Computed values

In experiments on WHgO4 (C2/c), the formation enthalpy is -937 kJ/mol (298 K). WHgO4 (No. 15) was studied in r2SCAN+rVV10, where its ΔEf equals -1.74 eV per atom.
Within DFT-HSE06, In4Hf3O12 (P-1) is found to have a net magnetization of 0.00 μ_B/atom.
Within DFT-r2SCAN, In16PtSb15 (No. 119) is found to have a ΔEf of -0.21 eV per atom.
Ni30BaN6 (No. 65) was studied in DFT-r2SCAN, where its calculated band gap Eg equals 0.00 eV.
Within r2SCAN+rVV10, Sn2Zn7MgPb2O8 (No. 1) is found to have a ΔEf of -1.34 eV per atom.
Within an optimally tuned hybrid (PBE-based, with a spin-orbit correction), Sn3O4F4 (No. 15) is found to have a min. direct gap minus Eg (optimally tuned hybrid DFT) of 0.01 eV.
The (201) surface of Al2TeO6 (P42/mnm) was studied in r2SCAN+rVV10, where its E_surf equals 1.94 J/m^2.
Ga3Pr5 (No. 8) was studied in DFT-r2SCAN (remark: 4f moments left out), where its net magnetization equals 0.03 μ_B/atom.
NH4InSeS (No. 5) was studied in r2SCAN+rVV10, where its net magnetization equals 0.00 μ_B/atom.
Within DFT-r2SCAN, a (10-10)-oriented Nb12Ta7N20 surface (No. 194) is found to have an electron work function of 4.70 eV.
Within DFT-r2SCAN, Ga3Hf2Sc3 (No. 193) (nonmagnetic calculation) is found to have a ΔEf of -0.54 eV per atom.
Within r2SCAN+U, a (3 1 0)-oriented ZrPt2Ce8O20 surface (No. 1) (on: cation) is found to have a ΔE_ads(NH3) at a metal/metalloid cation site of -2.30 eV.
Within DFT-r2SCAN, ScNbCo2Si2 (Pmn21) (remark: the magnetic order is undecided) is found to have a net magnetization of 0.25 μ_B/atom.
Nd24C2O35 (P-1) was studied in DFT-r2SCAN, where its elastic shear modulus equals 44 GPa and its E-modulus equals 119 GPa.
Within r2SCAN, against HSE06's band edges, hydrogen at an interstitial site (H(i)) in BiCuCs2 (No. 63) is found to have a donor ionisation energy (EC − ED) of 0.93 eV, an acceptor ionization energy of 0.79 eV, a depth of the defect's deepest level from the nearer band edge of 0.55 eV and a ΔE_form(H_i, q = +1) at the VBM of 0.61 eV.
TaBiSeS2 (No. 28) was studied in r2SCAN+D4, where its net magnetization equals 0.00 μ_B/atom.
Within r2SCAN+rVV10, Be4HgTe5 (No. 21) is found to have a bulk modulus B0 of 57 GPa.
AlSc2LaN4 (No. 63) was studied in r2SCAN+rVV10, where its ΔEf equals -1.86 eV per atom.
Zn2Si5O12 (C2) was studied in DFT-r2SCAN, where its cell volume per atom equals 13.2 Å3/atom.
Li8Sr3Ca3CuP3N12 (P21) was studied in DFT-HSE06, where its cell volume per atom equals 12.2 Å3/atom.
Mg2Cu10K5Sb4Se2F7 (No. 139) was studied in DFT-r2SCAN, where its ΔEf equals -1.47 eV per atom.
The (100) surface of SrLaAlTiO6 (P4bm) was studied in DFT-r2SCAN, where its E_surf equals 1.36 J/m^2.
ZrHfScLiS6 (No. 5) was studied in r2SCAN+rVV10, where its ΔEf equals -1.89 eV per atom.
KCaY(PO4)2 (P64) was studied in DFT-r2SCAN, where its ΔEf equals -3.08 eV per atom.